1. W(110) (clean surface), tetrakis(ethylmethylamido)hafnium adsorbed on a full inhibitor layer of pyridine (bound by pyridine → C5H4N* + ½ H2; 4.7 per nm²), 1.48 nm² slab cell, gas phase at 10 Pa: transition-state theory on r2SCAN+rVV10 (remark: not checked against measurements; with estimated vibrations) log₁₀ of the equilibrium fractional surface coverage of the undissociated molecule at 250 °C, reactions excluded -10.3
2. gas-phase dissociative electron attachment e⁻ + AlH2(NMe2) → AlH2⁻ + NMe2: ωB97M-V//ωB97X-D3(BJ) (remark: not checked against measurements) thermodynamic threshold energy at 0 K 3.01 eV
3. β-Si3N4(0001) with surface group densities of 6.0 nm⁻² for NH2 and 6.0 nm⁻² for NH, etch step (*N)2(*NH)Si(OH) + H2O(g) → (*N)2Si(OH)2···*NH2 (H2O adding across the Si-N back bond (to *NH)), 1.50 nm² surface cell: transition-state theory on rev-vdW-DF2//r2SCAN+rVV10 (remark: r2SCAN+rVV10 missed its lab check on barriers) log₁₀[r(1 Torr, 25 °C)/s⁻¹] for reaction from the gas phase (r per free site) -22.6, log₁₀[r(1 Torr, 250 °C)/s⁻¹] for reaction from the gas phase (r per free site) -12.1, log₁₀[r(1 Torr, 600 °C)/s⁻¹] for reaction from the gas phase (r per free site) -6.4, log₁₀[k(25 °C)/s⁻¹] for reaction from the adsorbed complex -20.6, log₁₀[k(250 °C)/s⁻¹] for reaction from the adsorbed complex -6.8, log₁₀[k(600 °C)/s⁻¹] for reaction from the adsorbed complex 0.5
4. gallium(III) antimonide-I, germanium replacing antimony, -1 charge state, 1 × 10²⁰ defects per cm³, excluding phonon scattering by free carriers: HSE06 (partly with r2SCAN force constants) + T-matrix and Boltzmann transport (remark: the same calculation in r2SCAN missed its lab check on dopants that give free carriers) average defect scattering rate of 0.5 THz phonons from mass contrast alone 0.0079 ns⁻¹, average defect scattering rate of 1 THz phonons from mass contrast alone 0.15 ns⁻¹, average defect scattering rate of 1.5 THz phonons from mass contrast alone 1.7 ns⁻¹, average defect scattering rate of 2 THz phonons from mass contrast alone 8.5 ns⁻¹, average defect scattering rate of 3 THz phonons from mass contrast alone 5.9 ns⁻¹
5. the reaction Ru(acac)2(CO)* → Ru(acac)(CO)* + acac* on Ru(10-11), acac: acetylacetonate: optB88-vdW//rev-vdW-DF2 (remark: this method puts whole depositions too far uphill) ΔE of reaction with adsorbates at infinite separation -0.57 eV
6. Si(110), H-capped at every top Si atom, with F in place of 2.4 H per nm², 1.25 nm² surface cell: r2SCAN+rVV10 average Bader charge, before surface modification, on surface Si atoms that receive 1 added F 0.67 e, mean Bader charge of surface Si bonded to 1 added F, after modification 0.78 e, mean Si–Si back-bond length before modification, for back bonds that stay intact, surface Si bonded to 1 of the added F 2.346 Å, dbb(Si–Si), mean over intact back bonds, after modification, surface Si bonded to 1 added F 2.347 Å
7. germanium adatom on a free-standing trigonal-prismatic (2H) WS2 monolayer: rev-vdW-DF2 (remark: not checked against measurements) formation energy when neutral (from diamond-structure Ge) 2.66 eV
8. a-In–Ga–Zn–O with cation ratio In:Ga:Zn = 3:1:2, O atom (bonded to 3 In and 1 Zn at 2.02 to 2.27 Å), quenched structure 5, no defects: r²SCAN (remark: such values missed their lab check; a learned potential made the glass) C_Q(¹⁷O) -1.06 MHz, electric field gradient asymmetry parameter 0.81
9. amorphous InGaZnO4, O atom (bonded to 2 In and 2 Ga; to 2 In and 1 Ga without the defect; 2.24 Å from the defect) at an O vacancy (charge 0; the missing O was bonded to 2 Ga and 1 Zn; nearest metals Ga at 1.6 Å, Zn at 1.6 Å, Ga at 1.7 Å, Zn at 3.1 Å and In at 3.3 Å): LAK on r2SCAN geometries (remark: such values missed their lab check; a learned potential made the glass) C_Q(¹⁷O) 3.43 MHz
10. gaseous ScH(vinyl)2, name: hydridodivinylscandium: binary-encounter-Bethe (BEB) theory on Hartree-Fock orbitals with an ωB97M-V threshold (remark: not checked against measurements; Hartree-Fock's electronic state may differ from DFT's) 70 eV total electron ionisation (EI) cross-section 13.8 Å², 100 eV total electron ionisation (EI) cross-section 13.3 Å², 200 eV total electron ionisation (EI) cross-section 10.4 Å², 500 eV total electron ionisation (EI) cross-section 6.04 Å², 1000 eV total electron ionisation (EI) cross-section 3.65 Å²
11. the gas-phase addition CrO2Cl2 + H2O → CrO(OH)2Cl2: ωB97X-D3(BJ) Cr Hirshfeld charge (first reactant) 0.70 e, H–O bond length (reacting bond, second reactant) 0.96 Å, Mayer bond order in reactant 2 of the H–O bond involved in the reaction 1.00
12. the aqueous cleavage of the Si-O bond of Si(OH)2F-OSiH3 (a cluster model of SiO2) by OH⁻, 1 further explicit water, etchant at 1 mol/L, associative path: ωB97M-V/SMD//B3LYP-D4 (remark: this method missed its lab check; with so few waters the separated reactants lie too high, so the etchant seems too reactive) electronic energy ΔE of the prereaction complex referenced to the free reactants -102.1 kJ mol⁻¹, electronic energy of the first saddle point (Si–O bond making with H transfer) relative to the separated-reactant asymptote -57.3 kJ mol⁻¹, ΔE_elec of the intermediate (adduct) vs. separated reactants -120.7 kJ mol⁻¹, ΔE(TS2, Si–O cleavage) relative to separated reactants -80.1 kJ mol⁻¹, electronic energy of the exit-channel complex relative to the separated-reactant asymptote -94.0 kJ mol⁻¹
13. bare Mo(110) slab, F atom (in F3W; bonded to W) of the adsorbed product of the step WF4* → WF3* + F* (earlier: WF6 dissociates at its bond to F, then the fragment gives F to the face), θ = 0.89 nm⁻²: r2SCAN ΔSCF on r2SCAN+rVV10 geometries (remark: not checked against measurements; the product may have lower forms) ΔBE(F 1s) vs. F bonded to W in WF6(g) (adsorbate-free surface work function Φ added) -5.38 eV, initial-state term of ΔEB(F 1s) relative to F attached to W in WF6 gas, after adding the work function Φ of the adsorbate-free surface -2.89 eV, final-state contribution to the F 1s core-level shift relative to F bonded to W in gas-phase WF6, with the work function of the adsorbate-free surface added -2.49 eV
14. gaseous Al(C2H5)2(hfac), 10 Pa in 100 Pa of N2, hfac: hexafluoroacetylacetonate: unimolecular rate theory on ωB97M(2)//PBE0-D3(BJ) (remark: the same calculation in ωB97M-V missed its lab check on main-group rates; faster routes may be missing) log10 of the upper-bound overall first-order rate of one-step unimolecular decomposition in s⁻¹ at 100 °C -13.9, log10 of the upper-bound overall first-order rate of one-step unimolecular decomposition in s⁻¹ at 200 °C -6.7, log10 of the upper-bound overall first-order rate of one-step unimolecular decomposition in s⁻¹ at 300 °C -2.0, log10 of the upper-bound overall first-order rate of one-step unimolecular decomposition in s⁻¹ at 400 °C 1.3, T(k_tot,upper = 0.01 s⁻¹) for one-step unimolecular decomposition 300 °C
15. α-cristobalite SiO2(101) with 4.9 single silanols per nm², C atom (in C9H17N2Zr; bonded to H, 2 C and Zr; one of 5 alike) of the adsorbed product of the step O-H* + ZrCp(NMe2)3 → O-Zr(C5H5)(NMe2)2* + HNMe2, coverage 0.61 per nm²: r2SCAN ΔSCF on r2SCAN+rVV10 geometries (remark: not checked against measurements; the product may have lower forms) core-level C 1s binding-energy shift (relative to C bonded to H, 2 C and Zr in gaseous ZrCp(NMe2)3) 0.38 eV, initial-state part of the C 1s shift (relative to C bonded to H, 2 C and Zr in gaseous ZrCp(NMe2)3) 0.86 eV, final-state (screening) part of the C 1s shift (relative to C bonded to H, 2 C and Zr in gaseous ZrCp(NMe2)3) -0.48 eV
16. aqueous [GeF4(H2O)2] complex, octahedrally coordinated, singlet spin state: B3LYP-D4/C-PCM with no outer waters O–H bond length for the most positively charged H 0.975 Å, zero-point vibrational energy (ZPVE) 155.9 kJ mol⁻¹, CN(Ge) 6
17. amorphous HfO2 surface bearing 6.7 OH groups per nm², reaction Hf(NMe2)4 → HfC8H24N4(H)* (in which the surface's O-H bond parts, with what it took from the surface in brackets; Hf(NMe2)4 = tetrakis(dimethylamido)hafnium) at a full inhibitor layer of hexamethyldisilazane (bound by SiMe3(NHSiMe3) + H* → SiC3H9* + SiC3H11N; 2.5 per nm²), less one molecule per cell,, 1.19 nm² slab cell, gas phase at 10 Pa: transition-state theory on ωB97M-V//r2SCAN+rVV10 (remark: not checked against measurements; a product has no bond to the surface, and might desorb; one patch of a glass that a learned potential made; the product can fall back, so it assumes a further step that takes 1 s; with estimated vibrations) log10 of the net rate per site in s⁻¹ at 150 °C, ignoring competing reactions -9.0, log10 of the net rate per site in s⁻¹ at 250 °C, ignoring competing reactions -11.3, log10 of the net rate per site in s⁻¹ at 350 °C, ignoring competing reactions -12.8
18. cubic indium sesquioxide, beryllium replacing indium, on In bonded to 6 O at 2.19 Å on average, magnetization 2 μB per cell at charge +1 and 1 μB per cell at charge 0: HISS (remark: the same atoms are lower as another defect; the host also self-traps holes; such barriers missed their lab check, and real ones can be far lower) Marcus barrier for hole capture in charge state 0 0.00 eV
19. random fcc Au0.917Sn0.083 solid solution: r²SCAN unit cell parameter a 4.160 Å, mean first-neighbor Au-Au distance 2.937 Å, average Au-Sn bond length 2.964 Å, mean first-neighbor Sn-Sn distance 3.144 Å
20. diamond-cubic Ge (space group Fd-3m), Mg on Ge's site, charge -2, no free-carrier scattering, 1e20 defects/cm³: PBEsol (partly with r2SCAN force constants) + T-matrix and Boltzmann transport (remark: the same calculation in r2SCAN missed its lab check on dopants that give free carriers; the host's gap nearly or wholly closes in this functional; sensitive to a small gap between the defect's levels) relative decrease in lattice thermal conductivity κL at 300 K 44 %, defect contribution to the thermal resistivity at 300 K 16 m K/kW
21. NiYP (space group P63/mmc), structure optimized with r2SCAN: PBEsol average Fermi velocity 4.21 ×10⁵ m/s
22. tetragonal-phase (P4mm) KNbO3(001) with SrO-terminated SrRuO3(001) top and bottom contacts shorted together, film: 17 cation layers, termination: NbO2, electrodes: SrRuO3 (cubic perovskite) strained to the film, model: abrupt single-domain: PBEsol with a finer k-mesh on r2SCAN+rVV10 geometries (remark: the same calculation in r2SCAN+rVV10 missed its lab check; carriers spilled into the film in r2SCAN+rVV10, so barriers and fields reflect a pinned band edge, not the interface; includes any change in the interface's bonding) ΔΦB for electrons (P away from electrode − P toward electrode) 0.53 eV
23. formation of neutral [Cu(C4H4O6)(H2O)3] from [Cu(C4H5O6)(H2O)5]⁺ in aqueous solution with release of H⁺ and 2 H2O, ligand, in any protonation state: L-tartrate: LC-ωPBE-D3(BJ)/SMD//B3LYP-D4 with no outer waters and a literature proton hydration energy (remark: the same calculation in ωB97M-V/SMD missed its lab check; the method's mean absolute error on like measurements is 4.1 log units) acid dissociation constant (pKa) at 25 °C -2.4
24. C2H4 adsorbed on the Co/Si termination of CoSi(100): rev-vdW-DF2 (remark: this method missed its lab check on binding energies) adsorption free energy in the harmonic approximation at 200 °C and 10 Pa -0.12 eV, adsorption free energy in the harmonic approximation at 300 °C and 10 Pa 0.12 eV, adsorption free energy in the harmonic approximation at 400 °C and 10 Pa 0.36 eV